Simulation summary

r2SCAN run on PtSc₂ (1 0 0) (Pnma), top layer Sc, then Sc and Pt finished: mean in-plane tensile surface stress = 2.3 N/m
r2SCAN run on Laves phase Cu₃Mg₂Si (10-11), top layer half a plane of Si, then MgCu finished: mean in-plane tensile surface stress = 0.9 N/m
r2SCAN run on PuNi3-type Ir₃Y (10-11), top layer half a plane of Y, then Ir finished: mean in-plane tensile surface stress = 3.1 N/m
r2SCAN run on Ag₂SnSr₂ (1 1 0) (C2/c), top layer half a plane of Sr, then Ag finished: mean in-plane tensile surface stress = 0.8 N/m
r2SCAN+U run on CuMnO₄V (1 0 0) (Cmcm), top layer half a plane of O, then CuMnVO₂, 2 O and CuMnVO₂ finished: mean in-plane tensile surface stress = 0.6 N/m
r2SCAN run on Co2AlB2 (Cmmm), (110) surface, ending in Co over B finished: mean in-plane tensile surface stress = 1.8 N/m
r2SCAN run on Al₄AuGe₂Sr (0001) (R-3m), top layer half a plane of Sr, then Ge finished: mean in-plane tensile surface stress = 0.5 N/m
r2SCAN+rVV10 run on Se₂SmTl (10-14) (R-3m), top layer Se, then TlSm (remark: 4f levels left out) finished: mean in-plane tensile surface stress = 0.4 N/m
r2SCAN run on AsLaS₃ (1 0 0) (Pna2₁), top layer S, then S finished: mean in-plane tensile surface stress = 0.2 N/m
r2SCAN run on BaP₂Ru₂ (0 0 1) (I4/mmm), top layer half a plane of Ba, then P finished: mean in-plane tensile surface stress = 0.7 N/m
r2SCAN+rVV10 run on BaPd₂Sb₂ (1 0 1) (I4/mmm), top layer Sb, then Pd finished: mean in-plane tensile surface stress = 1.1 N/m
r2SCAN run on OS₂Sm₂ (1 0 -2) (P2₁/c), top layer S, then Sm (remark: 4f levels left out) finished: mean in-plane tensile surface stress = 1.0 N/m